Calculated properties

We ran r2SCAN+rVV10 on the (011) surface of BaIn2Te2S2 in Cccm (ending in Te over S) and found that its half the trace of the surface stress tensor (tensile positive) is 0.6 N/m.